- C6H4INO (P2_1): r2SCAN+D3(BJ) (remark: doubtful) reciprocal of the direction-averaged inverse hole effective mass 4.857 m₀
- MgC2 (P42/mnm), -0.75% biaxial strain in the (110) plane: HSE06 (remark: doubtful) reciprocal of the direction-averaged inverse hole effective mass 1.319 m₀
- C10H7F2NO3S (P-1): rVV10 (remark: doubtful) reciprocal of the direction-averaged inverse hole effective mass 5.717 m₀
- RuBi4Br2 (I4/m): r2SCAN+D3(BJ) (remark: doubtful: the cell's symmetry or starting geometry may have kept it from a lower structure) reciprocal of the direction-averaged inverse hole effective mass 2.490 m₀
- Pb4MgSe2Te3 (I4mm): r2SCAN (remark: doubtful) reciprocal of the direction-averaged inverse hole effective mass 0.209 m₀
- alpha-Al4SiC4, -1% biaxial strain in the (0001) plane: PBEsol reciprocal of the direction-averaged inverse hole effective mass 1.022 m₀, total energy per atom referenced to zero strain 3.831 meV per atom, average in-plane stress (tensile positive) -4.921 GPa
- HgTl2PbBr4 (C2/m), -1.5% biaxial strain in the (100) plane, other dimensions held: MVS reciprocal of the direction-averaged inverse hole effective mass 0.433 m₀
- LiNbO3-type MgTiO3 (R3c), -2% biaxial strain in the (0001) plane: HLE16 reciprocal of the direction-averaged inverse hole effective mass 2.143 m₀